Computed values

SiOCH model surface of methylated a-SiO2 (2.8 Si-CH3/nm², 1.4 OH/nm²), reaction O-H* + RuCpEt(CO)2 → O-Ru(C5H5)(CO)2* + C2H6 (RuCpEt(CO)2 = dicarbonyl(cyclopentadienyl)(ethyl)ruthenium) at a full inhibitor layer of bis(dimethylamino)dimethylsilane (bound by SiMe2(NMe2)2 + H* → SiC4H12N* + C2H7N; 0.7 per nm²), lateral cell area: 1.45 nm² by ωB97M-V//r²SCAN+rVV10 (remark: not checked against measurements; an unconfirmed saddle; one patch of a glass that a learned potential made; the slab may have a lower form) -> ΔETS (vs. separated reactants) 1.51 eV, activation barrier from the adsorbed state 2.26 eV, change in transition-state energy due to the inhibitor (inhibited − uninhibited, most favorable site on each) 0.78 eV
bare (0001) face of ruthenium, reaction Ru(tmm)(CO)3 → Ru(tmm)(CO)2* + CO* (Ru(tmm)(CO)3 = tricarbonyl(trimethylenemethane)ruthenium) at a full inhibitor layer of butanal (bound by butanal → C4H7O* + ½ H2; 3.8 per nm²), less one molecule per cell,, lateral cell area: 1.57 nm² by r²SCAN+rVV10 (remark: not checked against measurements; the inhibitors move aside, over an unknown barrier; the top may be a constrained point on the way into the layer) -> ΔETS (vs. separated reactants) -0.03 eV, change in transition-state energy due to the inhibitor (inhibited − uninhibited, most favorable site on each) 3.91 eV
amorphous Al2O3 with 7.2 OH per nm², reaction [C2H5O]* + Mo(NtBu)2(NMe2)2 → NMe2* + [C2H5O]Mo(NtBu)2(NMe2) (Mo(NtBu)2(NMe2)2 = bis(tert-butylimido)bis(dimethylamido)molybdenum) at a full inhibitor layer of ethanol (bound by EtOH + OH* → C2H5O* + H2O; 5.4 per nm²), less one molecule per cell,, 1.11 nm² cell by HSE06-D3(BJ)//r²SCAN+rVV10 (remark: not checked against measurements; from a constrained structure, not a true saddle; one patch of a glass that a learned potential made; the constraint may raise the top; the slab has a lower form) -> ΔETS (vs. separated reactants) 0.92 eV
a-Si3N4 slab terminated by NH2 (4.3 nm⁻²) and NH (4.3 nm⁻²), reaction N-[C4H8O]* + Ru(EtCp)2 → N-Ru(EtCp)* + [C4H8O]EtCp* (Ru(EtCp)2 = bis(ethylcyclopentadienyl)ruthenium) at a full inhibitor layer of butanal (bound by butanal → C4H8O*; 0.9 per nm²), lateral cell area: 1.16 nm² by HSE06-D3(BJ)//r²SCAN+rVV10 (remark: not checked against measurements; a structure isn't fully relaxed; from a constrained structure, not a true saddle; its edge-sharing tetrahedra may be unusually reactive; one patch of a glass that a learned potential made; the slab has a lower form) -> ΔETS (vs. separated reactants) 5.18 eV, activation barrier from the adsorbed state 6.36 eV
bare W(110), reaction HfCl4 → HfCl3* + Cl* at a full inhibitor layer of butanoic acid (bound by nPrCOOH → C4H7O* + O* + ½ H2; 4.0 per nm²), 1.48 nm² cell by rev-vdW-DF2//r²SCAN+rVV10 (remark: not checked against measurements; a lower path may exist; from a constrained structure, not a true saddle; the inhibitors move aside, over an unknown barrier; the top may be a constrained point on the way into the layer) -> ΔETS (vs. separated reactants) -0.46 eV, change in transition-state energy due to the inhibitor (inhibited − uninhibited, most favorable site on each) 2.16 eV
bare TiN(100) slab, reaction [C4H9S]* + Hf(NMe2)4 → NMe2* + [C4H9S]Hf(NMe2)3 (Hf(NMe2)4 = tetrakis(dimethylamido)hafnium) at a full inhibitor layer of butanethiol (bound by BuSH → C4H9S* + ½ H2; 5.6 per nm²), less one molecule per cell,, lateral cell area: 1.78 nm² by optB88-vdW//r²SCAN+rVV10 (remark: not checked against measurements; from a constrained structure, not a true saddle; the reference layer relaxed to a lower form) -> ΔETS (vs. separated reactants) 2.67 eV
amorphous HfO2 with 6.7 OH per nm², reaction [C6H6N]* + HfCp2Cl2 → Cl* + [C6H6N]Hf(C5H5)2Cl (HfCp2Cl2 = dichlorobis(cyclopentadienyl)hafnium) at a full inhibitor layer of aniline (bound by aniline + OH* → C6H6N* + H2O; 4.2 per nm²), 1.19 nm² cell by optB88-vdW//r²SCAN+rVV10 (remark: not checked against measurements; one patch of a glass that a learned potential made) -> ΔETS (vs. separated reactants) 1.25 eV, activation barrier from the adsorbed state 2.15 eV, reaction energy from the separated reactants to the adsorbed products -0.62 eV, ΔE_rxn (separated reactants → separated products) 0.74 eV
bare Cu(111), reaction Hf(NMe2)4 → C8H23HfN4* + H* (by C-H scission; Hf(NMe2)4 = tetrakis(dimethylamido)hafnium) at a full inhibitor layer of CF3COOH (bound by CF3COOH → C2O2F3* + ½ H2; 6.1 per nm²), less one molecule per cell,, 1.48 nm² cell by optB88-vdW//r²SCAN+rVV10 (remark: not checked against measurements) -> ΔETS (vs. separated reactants) -0.84 eV, activation barrier from the adsorbed state 0.54 eV, reaction energy from the separated reactants to the adsorbed products -1.77 eV